Crystal & Symmetry & System & Functional & Remark & Result \\
\hline
Cu$_{4}$GeSb$_{3}$ & Pm$\bar{3}$m, cubic & - & DFT-HSE06 & - & cell volume per atom 18.9 Å³/atom \\
BaLuP$_{2}$O$_{8}$ & P$\bar{3}$m1, trigonal & +2% biaxial strain in the (0001) plane, other dimensions held & DFT-r2SCAN & - & density of states within about 0.4 eV of the Fermi energy 0.817 states/eV per atom; elastic strain energy 7.208 meV/atom; half-trace of the in-plane stress tensor (compression negative) 3.487 GPa \\
indium tantalate (InTaO$_{4}$) & Cmcm, orthorhombic & -2.4% biaxial strain in the (001) plane & M06-SX & - & computed direct band gap 5.490 eV \\
ScCuP$_{2}$Se$_{6}$ & P$\bar{3}$1c, trigonal & - & rev-vdW-DF2 & - & formation energy -0.48 eV per atom \\
In2GaS & Cmcm & -2% biaxial strain in the (010) plane & DFT-r2SCAN & - & lattice constant a 4.061 angstrom; length of lattice vector b 21.79 angstrom; lattice constant c 3.959 angstrom; crystal density 6.282 g/cm3; nearest-neighbor distance averaged over all atoms 2.764 angstrom; shortest S–neighbor distance in the first coordination shell 2.676 angstrom \\
SnPt$_{2}$Se$_{6}$ (tin platinum selenide) & C2/m, monoclinic & - & rSCAN & - & computed direct band gap 1.210 eV \\
AgCd$_{5}$ intermetallic & I4/mcm, tetragonal & - & DFT-PBEsol & doubtful: the cell is unstable against strain in DFT & elastic stiffness constant C$_{11}$ 60.82 GPa; elastic stiffness constant C$_{12}$ 78.26 GPa; elastic stiffness constant C$_{13}$ 40.91 GPa; elastic stiffness constant C$_{33}$ 141.2 GPa; elastic stiffness constant C$_{44}$ 23.26 GPa \\
Mn$_{2}$IrCo$_{2}$PtAl$_{2}$ & Imma, orthorhombic & - & SevenNet-l3i5 (machine-learned potential) & - & cell volume per atom 13.3 Å³/atom \\
CaCoSb$_{2}$ (calcium cobalt antimonide) & P4/nmm, tetragonal & - & DFT-HSE06 & doubtful: it includes the strain energy of another functional's geometry & formation energy -0.50 eV per atom \\
FrKMnF5 & Pmmm & - & DFT-HSE06 & doubtful & m$_{e}$* 8.28 m0 \\
In$_{2}$GaPAs$_{2}$ & Pm, monoclinic & - & DFT-r2SCAN & - & photon energy at which the absorption coefficient reaches 10 μm⁻¹ 1.978 eV; 589 nm reflectivity 37.48 %; refractive index at 589 nm 4.037; optical extinction coefficient at a wavelength of 589 nm 0.676; refractive index at 193 nm 1.335; optical extinction coefficient at a wavelength of 193 nm 2.626 \\
C$_{16}$H$_{11}$ClO & P1, triclinic & +1% biaxial strain in the (001) plane & r2SCAN+D3(BJ) & - & hole effective mass (harmonic mean over directions) 2.747 m0; elastic strain energy 0.109 meV/atom; half-trace of the in-plane stress tensor (compression negative) 0.176 GPa \\
BeCu$_{2}$SnSe$_{4}$ (beryllium copper tin selenide) & Aem2, orthorhombic & - & PET-OMat-S (machine-learned potential) & - & cell volume per atom 22.3 Å³/atom \\
Pt$_{3}$AgCu$_{4}$In$_{4}$ intermetallic & P3m1, trigonal & - & DFT-PBEsol & - & crystal density 12.32 g/cm3; nearest-neighbor distance averaged over all atoms 2.649 angstrom; lattice constant a 4.436 angstrom; lattice constant c 11.13 angstrom; mean first-shell distance at the Pt site 2.909 angstrom \\
TaRh intermetallic & P4/nmm, tetragonal & - & DFT-r2SCAN & - & density of states within about 0.2 eV of the Fermi energy 0.859 states/eV per atom; average band velocity magnitude at E$_{F}$ 3.872 10⁵ m/s \\
Ta2Re7 & P-3m1 & - & DFT-r2SCAN & - & cell volume per atom 15.4 Å³/atom \\
TiMoReSe6 & Cm & -1.2% biaxial strain in the (010) plane & rev-vdW-DF2 & - & cell volume per atom 20.2 Å³/atom \\
W$_{3}$ZrS$_{7}$Te & P3m1, trigonal & - & SOGGA & doubtful: it includes the strain energy of another functional's geometry & formation energy -0.85 eV per atom \\
CdSn$_{2}$HgSe$_{4}$ (cadmium tin mercury selenide) & P2/m, monoclinic & - & PET-OMat-S (machine-learned potential) & - & cell volume per atom 25.9 Å³/atom \\
PbHfSiO$_{5}$ & C2/c, monoclinic & +1.5% biaxial strain in the (100) plane & DFT-r2SCAN & - & distance from O to its farthest first-shell neighbor 2.020 angstrom; (100) out-of-plane strain -0.675 % \\
Ca$_{2}$In$_{6}$Cd intermetallic & P$\bar{3}$m1, trigonal & - & DFT-r2SCAN & - & lowest ω$_{opt}$(Γ) (< 0 if imaginary) 33.12 1/cm \\
Au$_{3}$CuSn$_{3}$ intermetallic & R$\bar{3}$, rhombohedral & - & PET-OMat-S (machine-learned potential) & - & formation energy -0.07 eV per atom \\
CoNi2Ga3 & P4/mmm & - & SevenNet-0 (machine-learned potential) & - & cell volume per atom 12.2 Å³/atom \\
CdZn$_{5}$ intermetallic & P$\bar{6}$2m, hexagonal & - & BEEF-vdW & - & computed E$_{gap}$ 0.00 eV \\